Simulation summary

gaseous Ta(allyl)Cl4⁺, doublet, rearranged, cation of: (allyl)tetrachlorotantalum by ωB97X-D3(BJ) -> zero-point energy 2.041 eV
gaseous SnMe2Et⁺, cation of: ethyldimethyltin by ωB97M-V//ωB97X-D3(BJ) -> ground-state spin multiplicity 1
Si substituting for Al at the coincidence interface of Al3Sc(111) with N-terminated WC-type TaN(0001), one solute atom per 0.87 nm², matched at 1:4 surface cells, rotated by 0°, TaN strained by -1.6% and -1.6% by DFT (r2SCAN) (remark: not checked against measurements; an idealized interface, with no sites tried inside the TaN) -> segregation energy from a substitutional site in bulk Al3Sc (negative if bound) (most stable site) -0.12 eV
H-elimination step BH<sub>2</sub>OCH(CH<sub>2</sub>N(CH<sub>3</sub>)<sub>2</sub>)(CH<sub>3</sub>)(ad) → BHOCH(CH<sub>2</sub>N(CH<sub>3</sub>)<sub>2</sub>)(CH<sub>3</sub>)(ad) + H(ad) on Ni(111) by r²SCAN+rVV10//rev-vdW-DF2 (remark: the same calculation in rev-vdW-DF2 missed its lab check) -> activation barrier from the adsorbed reactant 0.04 eV, energy of the transition state relative to the gas-phase reactant -2.05 eV
free-standing ZrO<sub>2</sub> slab (parent phase: tetragonal P42/nmc, orientation: (110), cation layers: 2), indexed in a 3.6 × 3.6 × 5.2 Å basis, double-sided H<sub>2</sub>O adsorption, 2 per side per 26 Å² cell by r²SCAN+rVV10 (remark: not checked against measurements) -> surface stress along the cell's 5.08 Å edge (positive if tensile) -0.54 N/m, surface stress perpendicular to the cell's 5.08 Å edge (positive if tensile) -0.50 N/m, magnitude of the shear surface stress along the cell's 5.08 Å edge 0.01 N/m
SiI<sub>2</sub>CH<sub>3</sub>* → CH<sub>3</sub>* + SiI<sub>2</sub>* on Si-terminated C54-TiSi<sub>2</sub>(111) by rev-vdW-DF2 -> C-Si distance in the transition state (breaking bond) 2.30 Å, magnitude of the transition state's imaginary frequency (rigid slab) 225 cm-1, net Bader charge on the adsorbate in the transition state -0.61 e, zero-point correction to the forward barrier -0.04 eV
Ru adatom (single) on Ru(0001), top layer Ru_3Pd in composition by DFT-PBEsol (remark: the same calculation in r2SCAN+rVV10 missed its lab check on metal adatoms; the added element's arrangement is assumed) -> adsorption energy from the free atom (negative if bound) -6.469 eV
bare TiN(100), reaction C4H12NSi* + H2O → C4H13NOSi + H* at a full inhibitor layer of bis(dimethylamino)dimethylsilane (bound by SiMe2(NMe2)2 → SiC4H12N* + C2H6N*; 1.1 per nm²), 1.78 nm² cell, gas at 10 Pa by transition-state theory on r²SCAN+rVV10 (remark: this method missed its lab check on layers' densities and losses; from a constrained structure, not a true saddle; its electronic state is in doubt; with estimated vibrations) -> log10 of the net rate per site in s⁻¹, ignoring competing reactions (150 °C) -18.8, log10 of the net rate per site in s⁻¹, ignoring competing reactions (250 °C) -14.6, log10 of the net rate per site in s⁻¹, ignoring competing reactions (350 °C) -11.7, log10 of the net rate per site in s⁻¹, ignoring competing reactions (450 °C) -9.6
w-Al<sub>0.67</sub>Sc<sub>0.33</sub>N:Gd with Gd at 12.5% of cation sites, relaxed lattice parameters and positions (zero stress), one Al<sub>26</sub>Sc<sub>16</sub>Gd<sub>6</sub>N<sub>48</sub> SQS, no configurational averaging by DFT (LDA) (remark: the same calculation in r2SCAN+rVV10 missed its lab check) -> electromechanical coupling kt² 25.8 %
reaction Al(EtCp)(CH3)* → Al(CH3)* + (EtCp)* on Al/Ir-terminated IrAl(110) by rev-vdW-DF2 (remark: this method puts whole depositions too far uphill) -> reaction energy (each species adsorbed separately) 0.03 eV
the gas-phase ion-pair formation e⁻ + MoO2Cl2(NHMe2) → MoO2Cl2⁻ + HNMe2⁺ + e⁻ by ωB97M-V//ωB97X-D3(BJ) (remark: not checked against measurements) -> thermochemical threshold energy at 0 K 6.34 eV
amorphous 4:2:3 indium-gallium-zinc oxide, O atom (bonded to 2 In and 2 Zn; 3.40 Å from the defect) at interstitial H (charge +1; as a hydroxyl; nearest metals Zn at 2.3 Å, Zn at 2.6 Å, Zn at 2.7 Å, In at 2.8 Å and In at 2.8 Å) by DFT (r2SCAN) (remark: such values missed their lab check; a learned potential made the glass; the sign means little, as η is near 1) -> quadrupole coupling C_Q of ¹⁷O 2.91 MHz, field-gradient asymmetry η 0.92
OZn, Al<sub>Zn</sub>, q = +1, defect density 1×10²⁰ cm⁻³, without phonon-carrier scattering by PBEsol (partly with r²SCAN force constants) + T-matrix and Boltzmann transport (remark: the same calculation in r2SCAN missed its lab check on dopants that give free carriers) -> mean phonon-defect scattering rate from the mass change alone (1.5 THz) 0.30 ns⁻¹, mean phonon-defect scattering rate from the mass change alone (2 THz) 0.94 ns⁻¹, mean phonon-defect scattering rate from the mass change alone (3 THz) 9.2 ns⁻¹, mean phonon-defect scattering rate from the mass change alone (4 THz) 25 ns⁻¹
the Σ33 (441)[1-10] symmetric tilt grain boundary in bcc Mo by RPBE (remark: the same calculation in r2SCAN missed its lab check) -> grain boundary energy 1.787 J/m²
[Cu(C<sub>2</sub>F<sub>3</sub>O<sub>2</sub>)(H<sub>2</sub>O)<sub>5</sub>]+ in aqueous media, octahedral, doublet, ligand bound by 1 carboxyl O; ligand, in any protonation state: trifluoroacetate by ωB97M-V/SMD//B3LYP-D4 with no outer waters -> intrinsic atomic orbital charge on Cu 1.46 e, intrinsic atomic orbital charge on the trifluoroacetate ligand -0.77 e, mean intrinsic atomic orbital charge per water ligand 0.06 e, intrinsic atomic orbital charge on the most positive H 0.440 e, spin population on Cu 0.80
the reaction Ir(Me-amd)(CO)2(g) → Ir(s) + 1/2 CH3CHNCH3(g) + 1/2 CH3NCCH2(g) + CH2NH(g) + 2 CO(g), Me-amd: N,N'-dimethylacetamidinate by ωB97M-V with measured sublimation enthalpies (remark: this method missed its lab check) -> reaction enthalpy at 298 K 2.21 eV
Cu(C<sub>2</sub>H<sub>5</sub>)* → Cu* + C<sub>2</sub>H<sub>5</sub>* on the Cu(111) surface by optB88-vdW//rev-vdW-DF2 (remark: this method puts whole depositions too far uphill) -> reaction energy (each species adsorbed separately) 0.36 eV
wurtzite Al0.75Sc0.25N with La on 8.33% of the cation sites, stress-free, one quasi-random Al32Sc12La4N48 cell, single domain by DFT (LDA) (remark: not checked against measurements) -> elastic constant C11 266 GPa, elastic constant C12 146 GPa, elastic constant C13 124 GPa, elastic constant C33 221 GPa, elastic constant C44 80 GPa
an isolated pair of neutral Li and Ge atoms, lowest electronic state found, classical scattering by the repulsive part of the potential, Ge striking Li at rest, by laboratory energy by scalar-relativistic r²SCAN (remark: not checked against measurements) -> nuclear stopping cross section (at 1147 eV) 305 eV Å², nuclear stopping cross section (at 3440 eV) 466 eV Å², nuclear stopping cross section (at 11465 eV) 611 eV Å², nuclear stopping cross section (at 34396 eV) 697 eV Å²
Σ25 (430)[001] symmetric tilt grain boundary in rock-salt MgO by DFT (r2SCAN) (remark: may depend on the cell's size) -> radius of the largest interstitial hole, to the nearest nucleus 2.04 Å
gaseous La(OH)⁺, doublet, cation of: hydroxolanthanum by ωB97X-D3(BJ) -> Hirshfeld charge on the La atom 1.23 e, Hirshfeld charge on the hydroxo ligand -0.23 e, Hirshfeld spin population on the La atom 1.00, Hirshfeld spin population on the hydroxo ligand 0.00
ordinary bond between two Si atoms near the SiO<sub>2</sub>/Si(001) boundary in model 2, z = 1.9 Å into Si, with z = 0 at interface 1 by HISS (remark: one site in one model; shallow levels aren't counted) -> stable charge across the gap of Si 0.00 e
gas-phase reaction Zr(NMe2)3(OEt) → Zr(NMe2)2(OEt) + NMe2 by PBE0-D3(BJ) (remark: not checked against measurements) -> bond dissociation enthalpy at 298 K 349.0 kJ/mol, reaction entropy at 298 K and 1 bar 180 J/(mol K)
H-terminated Si(110) (apart from the reaction site), band of the Si-H stretch of SiH2 bonded to Ge and Si (2 modes per cell) at the reacting site after the step Si2H6(g) → Si2H5* + H* (at two bonded surface atoms (bare Ge and bare Ge)), in-plane cell area of 1.3 nm² by r²SCAN+rVV10 (remark: the product may have lower forms) -> mean length of the stretching bonds 1.491 Å, Cartesian force constant between the bond's two atoms (along the bond) 16.1 eV/Å²